DFT results

At the r2SCAN with HSE06 band edges level, a K dopant on a Ba site in BaCu<sub>2</sub>Se<sub>2</sub> in No. 62 (in the growth regime where the defect forms most readily) shows a ΔH<sub>f</sub> (E<sub>F</sub> = E<sub>VBM</sub> + E<sub>g</sub>/2) of -0.36 eV.

According to r2SCAN+rVV10 with HSE06 band edges, a H interstitial defect in AlCuTe<sub>4</sub>Zn<sub>2</sub> in No. 121 (in the growth regime where the defect forms most readily) has a ΔH<sub>f</sub> (E<sub>F</sub> = E<sub>VBM</sub> + E<sub>g</sub>/2) of 1.68 eV.

At the r2SCAN with HSE06 band edges level, a Mg vacancy in spinel MgS<sub>4</sub>Y<sub>2</sub> (in the growth regime where the defect forms most readily) shows a ΔH<sub>f</sub> (E<sub>F</sub> = E<sub>VBM</sub> + E<sub>g</sub>/2) of 1.60 eV.

According to r2SCAN with HSE06 band edges, a Mg vacancy in Cu<sub>2</sub>MgSSe<sub>3</sub>Si in No. 8 (in the growth regime where the defect forms most readily) has a ΔH<sub>f</sub> (E<sub>F</sub> = E<sub>VBM</sub> + E<sub>g</sub>/2) of 0.51 eV.

According to r2SCAN+rVV10 with HSE06 band edges, a Mg dopant on a Sb site in antimony(III) telluride in No. 12 (4i, frac. coords. 0.24 0 0.68, growth conditions minimizing the defect's E<sub>form</sub>) has a ΔH<sub>f</sub> (E<sub>F</sub> = E<sub>VBM</sub> + E<sub>g</sub>/2) of 0.39 eV.

At the r2SCAN+rVV10 with HSE06 band edges level, N on B's site in BN in P63/mmc (in the growth that favours it most) (remark: further charges may be stable; The perfect crystal gains by a distortion that a defect or a carrier set off in another calculation, so it is probably unstable at 0 K, and these numbers are for the undistorted form) shows a ΔH<sub>f</sub> (E<sub>F</sub> = E<sub>VBM</sub> + E<sub>g</sub>/2) of 5.95 eV.

According to r2SCAN with HSE06 band edges, In on Y's site in cubic Y2O3 in Ia-3 (site 8a at 0 0 0, in the growth that favours it most) has a ΔH<sub>f</sub> (E<sub>F</sub> = E<sub>VBM</sub> + E<sub>g</sub>/2) of 0.37 eV.

At the r2SCAN with HSE06 band edges level, a Zr antisite on the Hf site in ordered Hf<sub>0.75</sub>Zr<sub>0.25</sub>O<sub>2</sub> in No. 1 (lattice site 1a (0 0 0), growth environment most favourable for its incorporation) (remark: further charges may be stable) shows a ΔH<sub>f</sub> (E<sub>F</sub> = E<sub>VBM</sub> + E<sub>g</sub>/2) of 0.17 eV.